crystal	symmetry	method	result
Y2Cr4Co3C3	C2/c	DFT (r2SCAN)	2p orbital population per C atom (occupied states) 3.2; normalized first moment of the occupied C 2p projected density of states about EF -4.08 eV
B3MoNb	Cmcm	DFT (r2SCAN)	4d orbital population per Nb atom (occupied states) 4.1; normalized first moment of the occupied Nb 4d projected density of states about EF -4.55 eV; 4d orbital population per Mo atom (occupied states) 5.1; normalized first moment of the occupied Mo 4d projected density of states about EF -3.75 eV; 2p orbital population per B atom (occupied states) 2.4; normalized first moment of the occupied B 2p projected density of states about EF -5.85 eV
Co2RhSc5	I4/mcm	DFT (r2SCAN)	3d orbital population per Sc atom (occupied states) 1.8; normalized first moment of the occupied Sc 3d projected density of states about EF -1.81 eV; 3d orbital population per Co atom (occupied states) 8.0; normalized first moment of the occupied Co 3d projected density of states about EF -1.92 eV; 4d orbital population per Rh atom (occupied states) 8.5; normalized first moment of the occupied Rh 4d projected density of states about EF -2.75 eV
B5O10Rb3Zn	P21/c	DFT (r2SCAN)	2p orbital population per O atom (occupied states) 5.0; normalized first moment of the occupied O 2p projected density of states about the VBM -2.75 eV
C24H35I2NO5	P1	r2SCAN+rVV10	2p orbital population per C atom (occupied states) 2.8; normalized first moment of the occupied C 2p projected density of states about the VBM -5.30 eV; 1s orbital population per H atom (occupied states) 0.7; normalized first moment of the occupied H 1s projected density of states about the VBM -5.41 eV; 2p orbital population per O atom (occupied states) 4.5; normalized first moment of the occupied O 2p projected density of states about the VBM -4.33 eV
La2NiAu	P21/m	DFT (r2SCAN)	5d orbital population per Au atom (occupied states) 9.5; normalized first moment of the occupied Au 5d projected density of states about EF -5.19 eV
B2PRu5Zr2	P4/mbm	DFT (r2SCAN)	4d orbital population per Zr atom (occupied states) 2.9; normalized first moment of the occupied Zr 4d projected density of states about EF -3.00 eV; 4d orbital population per Ru atom (occupied states) 7.3; normalized first moment of the occupied Ru 4d projected density of states about EF -2.95 eV; 2p orbital population per B atom (occupied states) 2.4; normalized first moment of the occupied B 2p projected density of states about EF -4.30 eV
CuGa2Sc3	P4/mmm	DFT (r2SCAN)	4p orbital population per Ga atom (occupied states) 2.5; normalized first moment of the occupied Ga 4p projected density of states about EF -2.52 eV
Fe5Ge2	P63cm	DFT (r2SCAN)	3d orbital population per Fe atom (occupied states) 6.8; normalized first moment of the occupied Fe 3d projected density of states about EF -2.83 eV; 4s orbital population per Ge atom (occupied states) 1.5; normalized first moment of the occupied Ge 4s projected density of states about EF -9.87 eV; 4p orbital population per Ge atom (occupied states) 3.3; normalized first moment of the occupied Ge 4p projected density of states about EF -4.36 eV
CrMg30O32Y	P4/mmm	r2SCAN+U	4d orbital population per Y atom (occupied states) 1.4; normalized first moment of the occupied Y 4d projected density of states about EF -8.53 eV; 3d orbital population per Cr atom (occupied states) 5.0; normalized first moment of the occupied Cr 3d projected density of states about EF -1.44 eV; 2p orbital population per O atom (occupied states) 5.5; normalized first moment of the occupied O 2p projected density of states about EF -7.29 eV
AuCo3Sb12	R-3	r2SCAN+rVV10	3d orbital population per Co atom (occupied states) 8.0; normalized first moment of the occupied Co 3d projected density of states about EF -2.22 eV; 5d orbital population per Au atom (occupied states) 9.5; normalized first moment of the occupied Au 5d projected density of states about EF -6.05 eV; 5s orbital population per Sb atom (occupied states) 1.7; normalized first moment of the occupied Sb 5s projected density of states about EF -9.81 eV
AgPt2S3	P-3m1	DFT (r2SCAN)	4d orbital population per Ag atom (occupied states) 9.9; normalized first moment of the occupied Ag 4d projected density of states about the VBM -3.29 eV; 5d orbital population per Pt atom (occupied states) 8.5; normalized first moment of the occupied Pt 5d projected density of states about the VBM -3.15 eV; 3p orbital population per S atom (occupied states) 4.5; normalized first moment of the occupied S 3p projected density of states about the VBM -3.62 eV